Computed values

At the PBE level, rhombohedral Al2PAs (#160) ((0001) plane strained biaxially by -2%) shows a volume of 21.5 Å³/atom.
According to PW91, orthorhombic MnPdCoCu5 (#25) has an electronic density of states near the Fermi level (within about 0.2 eV) of 0.622 states/eV per atom, an electron spin polarization in an energy window around EF of -48.43 % and a highest spin moment of any atom of 3.596 μ_B.
At the r2SCAN level, orthorhombic B3N2P (#44) (uniaxial strain ε = -0.8% along [100]) shows a lattice parameter along the a axis of 2.765 Å, a lattice constant b of 8.424 Å, a c-axis lattice parameter of 3.954 Å, a mass density of 3.296 g/cm^3, an average nearest-neighbor distance ⟨dNN⟩ of 1.644 Å and a distance from nitrogen to the closest atom in its first coordination shell of 1.598 Å.
According to GFN1-xTB (tight binding), orthorhombic Co3NiSi8 (#65) (+2% uniaxial deformation along [010], cell otherwise fixed) has an E_strain of 2.886 meV atom⁻¹ and a uniaxial tensile stress (negative in compression) of 3.089 GPa.